Ca3Al2As4 (C2/c), Si-on-Al substitution (SiAl)
functional: DD-RSH-CAM
charge-state transition level (+/0) referenced to the VBM: 1.48 eV
charge-state transition level (+/0) under the CBM: 0.39 eV
charge-state transition level (0/-) referenced to the VBM: 1.53 eV
charge-state transition level (0/-) under the CBM: 0.34 eV

BaSr3F8 (Pm-3m), Ba on Sr's site
functional: r2SCAN with HSE06 band edges
unpaired electron number in the q = 0 state: 0.00
unpaired electron number in the q = -1 state: 1

MgH2Se2O8 (P21/c), (001) surface, ending in half a plane of Mg over O
functional: r2SCAN
surface energy per unit area: 0.43 J/m²

Os2Si3 (Pbcn), Ge-on-Si substitution (GeSi), defect on 8d at 0.13, 0.4, 0.4, under the growth conditions where it forms most easily
functional: r2SCAN with HSE06 band edges
formation energy ΔE_f with the Fermi level at the center of the bandgap: -0.10 eV

YAgSe2 (011) (P212121), top layer Ag, then Se
functional: r2SCAN
outward displacement of the outermost Ag atoms relative to the slab centre: -1.08 Å

SrS3 (011) (Aea2), top layer S, then 2 S, from the bulk band edges
functional: r2SCAN+rVV10
CBM depth below vacuum: 3.39 eV

bixbyite In2O3, Ge-on-In substitution adjacent to a C-on-O substitution (GeIn–CO)
functional: PBE0
remark: at or just beyond a band edge in HSE06
charge-state transition level (3+/0) referenced to the VBM: 3.10 eV
charge-state transition level (3+/0) under the CBM: 0.21 eV

wurtzite InSb (10-10) (P63mc), top layer InSb, then InSb
functional: r2SCAN+rVV10
outward displacement of the outermost In atoms relative to the slab centre: -0.64 Å
outward displacement of the outermost Sb atoms relative to the slab centre: 0.32 Å

Al2CS (P-4m2), interstitial H, in the growth that favours it most
functional: r2SCAN with HSE06 band edges
ΔE_f(q = +1) with the Fermi energy at the VBM: -0.54 eV
ΔE_f(q = 0) with the Fermi energy at the VBM: 0.61 eV

La3Mn4Sn4 (011) (Immm), top layer La, then Mn, Sn, Sn and Mn
functional: r2SCAN
electron work function: 3.06 eV

Ca2Pt6B (100) (Fm-3m), top layer a half layer of Ca2Pt2, then Pt4B
functional: r2SCAN
electron work function: 3.12 eV

Si0.923Ti0.077C (F-43m), random substitutional alloy
functional: HSE06
calculated energy gap: 2.38 eV